Calculated properties

BGa3P3Sb [P3m1] was studied in PET-MAD-S 1.6 (machine-learned potential), where its volume equals 19.8 Å³ per atom. Within OFR2, CdSb2 [P-3m1] is found to have a volume of 27.3 Å³ per atom. SrPb2O2I2 [C2/m] was studied in rVV10, where its volume equals 28.9 Å³ per atom. Sr4CaCdO6 [C2/m] was studied in LDA, where its volume equals 15.0 Å³ per atom.